- Ni2Pt2TiSi3 (P2): HSE06 (remark: doubtful: it includes the strain energy of another functional's geometry) mixing energy relative to Ni4TiSi3 and Pt4TiSi3 in the Cmm2 structure 26.57 meV atom⁻¹